First-principles data

| Formula | Symmetry | System | Method | Remark | Result |
|---|---|---|---|---|---|
| Cr atom dissolved interstitially in amorphous InGaZnO4 | - | charge +3, mean over cells | r²SCAN | a learned potential made the glass | Bader charge of Cr at the transition state of migration 1.79 e; total spin magnetic moment at the top of the migration barrier 3 Bohr magnetons; nearest-neighbor distance of Cr at the transition state of migration 1.78 angstrom; E_strain of the glass (transition state of migration) 6.87 eV |
| the aqueous cleavage of the Ge-Ge bond of Ge(GeH3)2(OH)-GeH3 (a cluster model of germanium) by NH2O⁻ | - | 3 further explicit waters, etchant at 1 mol/L, associative path | LC-ωPBE-D3(BJ)/SMD//B3LYP-D4 | this method missed its lab check; the change with temperature is unreliable; ωB97M-V's barriers for Ge and SiGe are far above those from measured etch rates | log10 of the Eyring rate constant per bond (s⁻¹) at 80 °C and 1 M etchant -1.9 |
| gaseous CCl3Br | - | name: bromotrichloromethane | G0W0@ωB97X-D3(BJ)//ωB97X-D3(BJ) | not checked against measurements | vertical ionization energy from occupied level 8 (counted from the HOMO, degenerate levels as one) 20.3 eV; vertical ionization energy from occupied level 9 (counted from the HOMO, degenerate levels as one) 25.4 eV; vertical ionization energy from occupied level 10 (counted from the HOMO, degenerate levels as one) 26.0 eV; vertical ionization energy from occupied level 11 (counted from the HOMO, degenerate levels as one) 29.5 eV |
| bare Co(0001) | - | ordered monolayer of the carboxylic acid C8H8O2 (R-COOH → RCOO* + ½ H2, R = benzyl) | rev-vdW-DF2 | this kind of calculation missed its lab check | packing density with the lowest energy per molecule among 3.17, 3.81 and 4.76 3.81 molecules/nm² |
| amorphous In-Zn-O with In:Zn = 2:1 | - | In atom (bonded to 6 O; 2.56 Å from the defect) at interstitial H (charge +1; as a hydroxyl; nearest metals Zn at 2.3 Å, In at 2.6 Å, In at 2.7 Å, In at 2.8 Å and In at 3.0 Å) | r²SCAN | such values missed their lab check, which had only other elements; a learned potential made the glass; the sign means little, as η is near 1 | nuclear quadrupole interaction constant C_Q(¹¹⁵In) -214 MHz; quadrupolar asymmetry parameter ηQ 0.90 |
| amorphous In-Ga-O with In:Ga = 1:2 | - | Ga atom (bonded to 5 O; 2.41 Å from the defect) at an O vacancy (charge +2; the missing O was bonded to 2 In and 2 Ga; nearest metals In at 2.0 Å, Ga at 2.3 Å, Ga at 2.4 Å, In at 2.5 Å and In at 3.5 Å) | r²SCAN | such values missed their lab check; a learned potential made the glass | ⁷¹Ga quadrupolar coupling constant C_Q 17.5 MHz; quadrupolar asymmetry parameter ηQ 0.59 |
| Cl substituting for Cu at the coincidence interface of Al-terminated θ-CuAl2(001) with Ta-terminated WC-type TaN(0001) | - | one solute atom per 1.08 nm², matched at 3:15 surface cells, rotated by 15°, TaN strained by 0.1% and -3.7% | PBEsol | not checked against measurements; an idealized interface, with no sites tried inside the TaN; the solute relaxes over 1 Å off that site | segregation energy from its most stable form, off the lattice sites beside an empty Cu site, in bulk CuAl2 (negative if bound) (most stable site) -1.75 eV |
| bare Ru(0001) | - | band of the symmetric C-H stretch of CH3 bonded to three Ru (one mode per cell) at the reacting site after the step OMe* → O* + CH3* (earlier: OMe is adsorbed alone), 1.0 nm² cell | PBEsol | such values missed their lab check in r2SCAN+rVV10; the product may have lower forms | ω_harm 2657 cm-1 |
| elementary step CHCNH2* → CHCNH* + H* at the Co/Si-terminated (110) surface of CoSi2 | - | - | rev-vdW-DF2 | this method missed its lab check | activation barrier relative to the adsorbed reactant 1.38 eV; apparent activation energy relative to the gas-phase reactant -1.54 eV |
| HCO adsorbed on Mo(110) precovered with 2.3 acac per nm² | - | 1.75 nm² cell, acac: acetylacetonate | r²SCAN+rVV10//rev-vdW-DF2 | the same calculation in rev-vdW-DF2 missed its lab check on clean surfaces; the layer rearranges into a higher form than its reference, and a lower one may exist; the layer has a lower arrangement that the search missed; the clean surface's cell may differ in width | ΔE_ads relative to the clean surface (positive = weaker adsorption) 0.45 eV |
| (Ba, Hf) co-substituted perovskite SrTiO3 (6 Ba on Sr sites and 6 Hf on Ti sites per 8 formula units) | - | one quasi-random cell, stress-free, space group Cm, pseudocubic axes a ≤ b ≤ c | r²SCAN+rVV10 | not checked against measurements; omits the quantum motion that keeps real SrTiO3 non-polar; includes local shifts around the defects | polar displacement parallel to a averaged over titanium sites 0.033 angstrom; mean polar displacement Δ_Ti along b 0.033 angstrom; site-averaged Ti polar displacement δc 0.156 angstrom |
| a-SiO2/a-InGaZnO4 stack (model 2) | - | O atom (bonded to 1 H at 0.97 Å and 1 Si at 1.58 Å with an angle of 128°; bonded to the added H; 4.2 Å into the amorphous SiO2 from the interface) at an O vacancy with added H (charge +3; 4.6 Å into the amorphous SiO2 from the interface) in a stack | PBEsol ΔSCF on HSE06 geometries | atoms' shifts narrowly missed their lab check; one small model of the interface; includes a wider rearrangement of the stack; atoms move off their sites; the passivant doesn't stay bonded at the defect; includes this model's interface dipole | O 1s binding energy shift relative to the average inside the defect-free amorphous InGaZnO4 3.33 eV; ΔE_init(O 1s) relative to the mean binding energy inside defect-free a-InGaZnO4 1.36 eV; core-hole relaxation contribution to the O 1s chemical shift vs. the defect-free a-InGaZnO4 interior average 1.97 eV |
| a free-standing (0001) film of 7 cation layers cut from α (corundum, R-3c) Al2O3 | - | indexed on a 4.8 × 4.8 × 13.0 Å cell, 2×2 cell, bare, doped with 1 Ga for Al per 78 Å² cell, dopants in the outermost cation layer | r²SCAN+rVV10 | not checked against measurements | dopant-induced mean bond-vector change of cation layer 1 (layers counted from the face near the dopants) 0.02 angstrom; dopant-induced mean bond-vector change of cation layer 2 (layers counted from the face near the dopants) 0.01 angstrom; dopant-induced mean bond-vector change of cation layer 3 (layers counted from the face near the dopants) 0.00 angstrom; dopant-induced mean bond-vector change of cation layer 4 (layers counted from the face near the dopants) 0.00 angstrom; dopant-induced mean bond-vector change of cation layer 5 (layers counted from the face near the dopants) 0.00 angstrom; dopant-induced mean bond-vector change of cation layer 6 (layers counted from the face near the dopants) 0.00 angstrom |
| entrance-channel complex of the gas-phase WH(O)F3 + BH3 → WH2(O)F2 + BH2F exchange reaction | - | singlet | ωB97X-D3(BJ) | - | H-B Mayer bond order (extra bond between the reactants) 0.65; Hirshfeld group charge Q of the atoms originating from the first reactant 0.05 e |
| O-vacancy defect in an a-In-Si-O film composition of In:Si = 14:1 (atomic) | - | 19 sampled sites that can trap electrons, Fermi level at the conduction band minimum | HSE06 (relaxed in HSE06) | a learned potential made the glass; not checked against measurements | fraction of sites with stable charge state +2 95 %; fraction of sites with stable charge state 0 5 % |
| bare rutile TiO2(110) | - | band of the Mo-O stretch of O bonded to Mo (one mode per cell) at the reacting site after the step MoO2Cl2 → MoO2Cl* + Cl*, 1.1 nm² cell | PBEsol | the product may have lower forms | mean length of the bonds involved in the stretch 1.674 angstrom |
| InGaZnO4 (amorphous, low density, 5.24 g/cm³) | - | metal atom (of those within 4 Å) whose 1s level changes most at an O vacancy (charge +2) | LAK on r²SCAN geometries | such values missed their lab check, which had only other elements; a learned potential made the glass; some sites aren't minima in HSE06; some sites include a lasting rearrangement of the glass | mean abs(C_Q) of ¹¹⁵In over 6 sites where the atom is In 362 MHz; ¹¹⁵In C_Q magnitude (min. of 6 In sites) 259 MHz; max. absolute ¹¹⁵In QCC (C_Q, 6 In sites) 650 MHz; standard deviation (1σ) of the magnitude of the ¹¹⁵In quadrupolar coupling constant C_Q over 6 In sites 146 MHz |
| ruthenium oxide RuO2 | P4_2/mnm, no. 136 | bound He–vacancy pair, with the vacancy on the O site,, He next to 3 Ru and 1 O, including the vacancy's formation, He taken from He gas, removed O referred to the pure element | PBEsol on rescaled r²SCAN geometries | not checked against measurements; run without spin, though r2SCAN would give the crystal moments; it has a very soft mode at the vacancy, so its vibrations are rough | zero-point-corrected dissolution energy (zero-point term from r²SCAN) 4.92 eV |
| onefold-coordinated O atom bonded to a single Al near the interface of amorphous Al2O3 on monolayer WSe2 | - | 1.1 Å into the amorphous Al2O3 from interface 2, total charge 0, reaction: O-H → bare O + H on a nearby anion | r²SCAN+rVV10 + harmonic transition-state theory | one path at one site in one model; only H's modes are counted, with one too many at the saddle; no tunnelling; not checked against measurements | kH/kD for the forward reaction at 125 °C 2.4; kH/kD for the forward reaction at 400 °C 1.6 |
| Si(100)-(2×1)-H phase with all dimers doubly occupied as H–Si–Si–H | - | band of the antisymmetric deformation of CH3 bonded to C (mixed with the scissor of CH2 bonded to C and N; 15 modes per cell) at the reacting site after the step Si-H* + Hf(NEt2)4 → Si-Hf(NEt2)3* + HNEt2, 1.2 nm² cell | rev-vdW-DF2 | not checked against measurements; the product may have lower forms | IR intensity per cell with the field normal to the surface 19 km/mol |
| aqueous species Zr(C3H3O4)(OH)(H2O)4²⁺ | - | pentagonal bipyramidal, singlet, ligand bound by 2 carboxyl O, protonated at carboxyl O; ligand, in any protonation state: malonate | ωB97M-V/SMD//B3LYP-D4 with 12 explicit outer waters | - | total IAO charge on the outer water molecules 0.72 e |
| monoclinic HfO2 | - | Si–W defect pair (Si_{Hf}–W_{Hf}), net spin 1 μB at charge +1 and 2 μB at charge 0, in a metastable form at charge +1 | HISS | - | configuration-coordinate difference ΔQ between the q = +1 and q = 0 equilibrium geometries 1.63 amu^½ Å; largest single-atom relaxation between charge states +1 and 0 0.11 angstrom |
| Al7BN8 | Cm | Ni on B's site, an ordered alloy | DD-RSH-CAM | - | nearest-neighbour distance dNN of Ni (neighbour: N), charge -2 2.09 angstrom; off-center displacement of Ni (charge state -2) 0.24 angstrom |
| amorphous Ga-Zn-O with Ga:Zn = 1:5 | - | Ga atom (neighbours O at 1.78, 1.80 and 1.81 Å; nearest metal Zn at 2.87 Å; 1.88 Å from the defect) at an O vacancy (charge +2; the missing O was bonded to 2 Ga and 1 Zn; nearest metals Ga at 1.9 Å, Zn at 2.2 Å, Zn at 3.3 Å, Zn at 3.5 Å and Zn at 3.5 Å) | r²SCAN | such values missed their lab check; a learned potential made the glass; includes a lasting rearrangement of the glass | ⁷¹Ga quadrupolar coupling constant C_Q 60.7 MHz; quadrupolar asymmetry parameter ηQ 0.13 |
| gallium nitride GaN | - | Mn–Be defect pair (Mn_{Ga}–Be_{i}), charge +1, spin 5/2, about Cs symmetry, nucleus: Mn with 4 N at 1.97 to 2.18 Å and 1 Be at 2.28 Å, part of the defect and with the most spin | r²SCAN on HSE06 geometries | not checked against measurements; the sign means little, as η is near 1 | manganese-55 quadrupolar coupling constant -73.2 MHz |
| Cu | Fm-3m, no. 225 | substitutional La impurity (La_{Cu}) | r²SCAN | - | QTAIM atomic charge q(La) 1.12 e; local magnetic moment on La 0 Bohr magnetons; V_rel 22.9 Å3; minimum La-Cu distance 2.73 angstrom |
| BPSG (Si28B6P4O75 model, Si:B:P = 14:3:2) | - | reaction P-O + HBr → P-Br + H-O of one molecule with one P-O bond, lowest found in a search over such bonds | r²SCAN on r²SCAN+rVV10 geometries | the same calculation in r2SCAN+rVV10 missed its lab check on reaction energies; the glass is a bond-switching model | E(product) − E(empty glass) − E(free molecule) 0.23 eV |
| interstitial H atom close to the interface of amorphous SiO2 with single-layer MoS2 | - | 0.4 Å into the monolayer MoS2 from interface 1, bonded to 1 O at charge +1, bonded to 1 H at charge -1 | TASK | one site in one model; includes a wider rearrangement of the stack; the defect moves or rebonds away from this site; its depth differs with its charge; the same calculation in HSE06 missed its lab check | effective correlation energy U (negative for negative-U behavior), charge state 0 -0.71 eV |
| vitreous GeSe2 | - | one Xe atom, at one cell's bottleneck, centred 2.04 Å from the nearest atom of the undisturbed glass, closest contact Xe to Se 3.29 Å | transition-state theory on r²SCAN+rVV10 | not checked against measurements; a learned potential made the glass; the top is approximate, as no saddle converged; uncertain by an order of magnitude or more; a real film may be far more permeable | log10 permeability coefficient (mol m⁻¹ s⁻¹ Pa⁻¹) for that cell at 25 °C, dilute gas -35.4; log10 permeability coefficient (mol m⁻¹ s⁻¹ Pa⁻¹) for that cell at 200 °C, dilute gas -27.5; log10 permeability coefficient (mol m⁻¹ s⁻¹ Pa⁻¹) for that cell at 400 °C, dilute gas -23.5 |
| hcp Ru(0001) / 4 atomic planes of bcc Nb(110) / hcp Ru(0001) junction | - | listed from the bottom up, matched at 11:9:11 surface cells, strained by up to 0.2%, each crystal's close-packed rows turned from the last one's by 5° then 5° | r²SCAN + Landauer transport | this method missed its lab check on sharp joins of pure metals; an idealized interface | specific resistance (resistance × area) 1.33 fΩ m²; mean electron reflection probability 69.2 %; Landauer conductance per unit area 0.5209 ×10¹⁵ S/m² |
| Ni atom dissolved interstitially in amorphous Ta2O5 | - | charge +2, mean over cells' lowest sites | r²SCAN | this method missed its lab check; a learned potential made the glass | nearest-neighbor distance of Ni 1.96 angstrom |
| amorphous Ga-Zn oxide (Ga:Zn = 2:1) | - | Ga atom (with a share of the trapped electrons; neighbours O at 1.88, 1.99, 2.09 and 2.12 Å; nearest metal Ga at 2.52 Å; 2.5 Å from the defect) at interstitial H (charge -1; as a hydroxyl; nearest metals Ga at 2.4 Å, Ga at 2.5 Å, Ga at 2.6 Å, Ga at 2.8 Å and Zn at 3.0 Å) | LAK on r²SCAN geometries | such values missed their lab check; a learned potential made the glass; metals trap two of the electrons; includes a lasting rearrangement of the glass | ⁷¹Ga quadrupolar coupling constant C_Q -24.4 MHz; quadrupolar asymmetry parameter ηQ 0.36 |